Simulation summary

Q: What does r2SCAN give for a slab model of the (110) surface of AuPdCa2 (about 10 Å thick, with Mg for the outermost Ca)?
A: The calculated band gap is 0.00 eV.

Q: What does PET-MAD-S 1.6 (machine-learned potential) give for V3ZrC4 (space group R-3m, rhombohedral)?
A: The c44 is 196.2 GPa, the ν (Hill average) is 0.212, the polycrystalline longitudinal sound velocity is 8.725 km/s, the transverse acoustic velocity v_T in polycrystalline form is 5.272 km/s and the elastic-constant Debye temperature T_D is 806.5 K.

Task: estimate the HSE06 result for Sr6AgIn (space group C2/m).
Answer: DOS within ~0.4 eV of E_F 0.800 states/eV per atom

Task: estimate the r2SCAN result for Bi3Nb4Zr4Sb (space group Amm2, orthorhombic).
Answer: V/N 22.1 Å3/atom

Task: estimate the r²SCAN+D3(BJ) result for a substitutional nitrogen impurity at the sulfur site (NS) (site 1 of 4) in Mo2WZrS8 (space group P-6m2, hexagonal) (1 in 24) (remark: doubtful: the cells may differ in a second way, such as a distortion that only some of them made, so their differences needn't come from the stated change).
Answer: DOS within ~0.4 eV of E_F 0.140 states/eV per atom

Q: What does r²SCAN+rVV10 give for a substitutional copper impurity at the vanadium site (Cu_V) in A15 V3Ge (space group Pm-3n, cubic) (1 in 24)?
A: The ΔE_sub is 0.64 eV.

Task: estimate the r2SCAN result for the (111) surface of antifluorite Mg2C (9.4 Å film).
Answer: VBM depth below vacuum 2.98 eV

Task: estimate the LDA result for quadruple perovskite Al4Mn3YO12 (remark: not the ground state).
Answer: maximum local spin moment 3.913 μB

Q: What does HSE06 give for Li substituting for Pd (site 3 of 4) in Ti2Pd9Ge (space group P4/mmm) (1 in 36)?
A: The ΔE_sub is 0.61 eV.

Task: estimate the PBEsol result for the (11-20) surface of B3P2As (space group P3m1, trigonal) (6.5 Å film).
Answer: surface energy σ 1.94 J/m^2

Q: What does PBEsol give for Cs4CuAg3O4 (space group Fmm2)?
A: The K_0 is 25 GPa.

Q: What does PBEsol give for a substitutional aluminum impurity at the cobalt site (AlCo) in AuCo4Zr (space group F-43m, cubic) (1 in 16) (remark: doubtful)?
A: The net spin magnetic moment per cell is 15.67 μB.